Calculated properties

When CuInSiSe4 in C2 is calculated with DFT-HSE06, the calculated band gap is 2.21 eV.

We ran DFT-HSE06 on the (010) surface of InGa2As2Sb in Cm (4.2 Å film) and found that its calculated band gap is 2.00 eV.